Compound  Symmetry  Functional  Result
tetragonal MgNa2SiSe4  I-42m  PBEsol  orientationally averaged effective hole mass (harmonic average) 1.057 m₀; Hill shear modulus 4.63 GPa; E_VRH 13.28 GPa; C11 39.39 GPa; C12 33.62 GPa
tetragonal Rb2MoOBr5  I4mm  PBEsol  orientationally averaged effective hole mass (harmonic average) 1.895 m₀; largest single-site spin moment (m_max) 0.438 Bohr magnetons